compound, symmetry, system, functional, RPBE formation energy with respect to the mixture of competing phases [meV atom⁻¹]
Ruddlesden-Popper Ca3Ti2O7, -, compare: mixture, RPBE against the same mixture relaxed again, 55
CaHgO2, R-3m, compare: mixture, RPBE against the same mixture relaxed again, -133
Mg4Ni, I4/m, compare: mixture, RPBE against the same mixture relaxed again, 26
Rb2Mn3Te4, Ibam, compare: mixture, RPBE against the same mixture relaxed again, -20
Sr2Rh12Si7, P-6, compare: mixture, RPBE against the same mixture relaxed again, -4
pseudobrookite cobalt dititanate, -, compare: mixture, RPBE against the same mixture relaxed again, -25